Computed values

* gaseous FeCpEt, name: (cyclopentadienyl)(ethyl)iron: ωB97M-V//ωB97X-D3(BJ) (remark: not checked against measurements; a ground state's spin is unsure; a structure keeps a stray imaginary mode) adiabatic ionization potential 7.32 eV
* non-polar orthorhombic (Pbcn) HfO2 with Si on 6.25% of the cation sites, with the dopants filling adjacent cation planes in turn, normal to the polar phase's c axis, fully relaxed Hf30Si2O64 supercell: r2SCAN (remark: not checked against measurements) relative energy (polar Pca2_1 phase = 0) 5.3 meV per formula unit
* gas-phase reaction Ga(CF3)3⁻ → Ga(CF3)2 + CF3⁻: ωB97M-V//ωB97X-D3(BJ) (remark: not checked against measurements) dissociation energy at 0 K 3.44 eV
* aqueous equilibrium [Ga(H2O)6]³⁺ + C6H5O7³⁻ ⇌ [Ga(C6H5O7)(H2O)3] + 3 H2O, ligand, in any protonation state: citrate: r²SCAN-D4/SMD//B3LYP-D4 with 12 explicit outer waters (remark: the same calculation in ωB97M-V/SMD missed its lab check; the method's mean absolute error on like measurements is 1.9 log units) binding constant expressed as log10 K at 25 °C 15.9
* the reaction cyclo[CH(CH(CH3)2)CH2CH2CH(CH3)CH2CH2]* → cyclo[C(CH(CH3)2)CH2CH2CH(CH3)CH2CH2]* + H* on Ru(10-11): rev-vdW-DF2 (remark: not checked against measurements) ΔE_rxn (species adsorbed separately) 0.06 eV
* the intermediate in the aqueous cleavage of the Si-O bond of Si(CH3)(OH)2-OSiH3 (a cluster model of a low-k organosilicate) by OH⁻ with N(CH3)4⁺, 3 further explicit waters, etchant at 1 mol/L, its parts already together, associative path; at this point: adduct: ωB97M-V/SMD//B3LYP-D4 Wiberg bond index of the Si–O bond to the leaving group 0.50, net atomic charge of the silicon centre from intrinsic atomic orbitals 1.76 e, net atomic charge of the leaving O from IAO population analysis -1.04 e
* stack of two identically oriented MoS2 monolayers with an interlayer registry halfway between AbA BcB and AbA CaC, in-plane lattice strained +2% along both axes, site letters run upward, cations lowercase and anions uppercase: r²SCAN+rVV10 (remark: not checked against measurements) ΔE relative to AbA BcB stacking 15.70 meV per unit cell, d_int (distance between the layers' facing atomic planes) 3.189 Å
* rock salt Al0.67Sc0.33N with Mg on 2.08% of the cation sites and Ti on 2.08% of the cation sites, stress-free, one quasi-random Al30Sc16TiMgN48 cell: r²SCAN+rVV10 (remark: this method missed its lab check) total energy relative to the wurtzite structure 84.3 meV per formula unit
* peroxide defect formed by hole self-trapping (charge state +2) in low-density a-InGaZnO4 (5.53 g/cm³), on atoms within a few Å of an O site at the top of the valence band, originally bonded to Ga at 2.00 Å, Zn at 2.06 Å, In at 2.08 Å, In at 2.16 Å: HISS (remark: a learned potential made the glass; not checked against measurements, and a related check on crystals missed; a single hole may be bound too weakly; one site in one model; includes a lasting rearrangement of the glass; a lower form of another sort isn't counted) correlation energy U 0.04 eV
* O vacancy near the amorphous ZrO2/amorphous Al2O3 interface, mixed Al/Zr coordination (1 Al, 2 Zr), 0.1 Å inside a-Al2O3 from interface 1: HSE06 (remark: one site in one model) integrated spin density in charge state -2 0.00 μB, shortest distance between Zr atoms on opposite sides of the vacancy, charge state -2 2.93 Å
* the gas-phase dissociative ionization e⁻ + HfMe(NMe2)2 → HfMe(NMe2) + NMe2⁺ + 2 e⁻: ωB97M-V//ωB97X-D3(BJ) (remark: not checked against measurements; the spin-orbit correction may lower a closed shell slightly too much; a ground state's spin is unsure; the ion is taken intact, though it has a lower isomer) thermodynamic energy threshold E_thr at 0 K 12.60 eV
* baddeleyite-type HfO2, point defect Rh_Hf, spin magnetic moments of 1 and 0 μB in charge states -4 and -5, respectively: DD-r²SCAN (remark: one charge is never the lowest (negative U)) ΔQ (-4/-5) 4.64 amu^½ Å, largest atomic displacement between the -4 and -5 charge states 0.38 Å
* gas-phase dissociative ionization e⁻ + MoO(acac) → Mo(acac) + O⁺ + 2 e⁻, acac: acetylacetonato: PBE0-D3(BJ)//ωB97X-D3(BJ) (remark: not checked against measurements; a ground state's spin is unsure) thermodynamic energy threshold E_thr at 0 K 20.85 eV
* amorphous phase of In-Ga-Zn-O with 4:2:3 cation stoichiometry, Zn atom (bonded to 4 O; to 3 O without the defect; 3.46 Å from the defect) at interstitial H (charge -1; as H on metal; nearest metals In at 1.9 Å, In at 1.9 Å, Zn at 3.5 Å, Zn at 3.5 Å and In at 3.6 Å): LAK on r²SCAN geometries (remark: such values missed their lab check; a learned potential made the glass; usually not the lowest form at this charge; includes a lasting rearrangement of the glass; the sign means little, as η is near 1) C_Q(⁶⁷Zn) -32.5 MHz
* Pt5HgP (P4/mmm, no. 123), relaxed using the r2SCAN functional: PBEsol Fermi velocity averaged over the Fermi surface 5.67 ×10⁵ m/s
* BN (F-43m), vacancy of B next to a vacancy of N, charge +1, spin 1/2, about Cs symmetry: DD-PBE0 on HSE06 geometries total net spin on boron atoms -0.02 electrons, total net spin on nitrogen atoms 1.02 electrons